{"formula": "Zn3GaOF7", "sg": "Imm2", "xc": "derived from HSE06, and from the study of self-trapping (r2SCAN, with the carrier's self-interaction removed), with any spin-orbit correction", "calculated E_g (incl. any SOC shift) − STH level depth [eV]": 1.84}
{"formula": "Na2Ba2(O2)3", "sg": "P21/c", "xc": "derived from HSE06, and from the study of self-trapping (r2SCAN, with the carrier's self-interaction removed), with any spin-orbit correction", "calculated E_g (incl. any SOC shift) − STH level depth [eV]": 2.22}
{"formula": "CsRbC2O4", "sg": "P21/c", "xc": "derived from HSE06, and from the study of self-trapping (r2SCAN+rVV10, with the carrier's self-interaction removed), with any spin-orbit correction", "calculated E_g (incl. any SOC shift) − STH level depth [eV]": 2.97}
{"formula": "Sb4Si3O12", "sg": "I-43d", "xc": "derived from HSE06, and from the study of self-trapping (r2SCAN+rVV10, with the carrier's self-interaction removed), with any spin-orbit correction", "calculated E_g (incl. any SOC shift) − STH level depth [eV]": 3.90}